Calculated properties

formula & case & theory & remark & W Bader charge (ground state) [e] & final-state Bader charge of W, including the core-hole charge [e] \\
\hline
adsorbate-free W(110) & surface W atom (bonded to 10 W, and to Al of the adsorbate; level with the adsorbate-free surface's top heavy atom; W-W 2.69 to 3.19 Å, W-adsorbate Al 3.19 Å) beside the adsorbed product of the step AlMe3 → AlMe2* + Me*, adsorbed at an areal density of 0.88/nm² & r2SCAN on r2SCAN+rVV10 geometries & the product may have lower forms & -0.03 & -0.62 \\